CePtAl [Pnma] by r²SCAN => permittivity at 633 nm (ε1) -1.7, permittivity at 633 nm (ε2) 19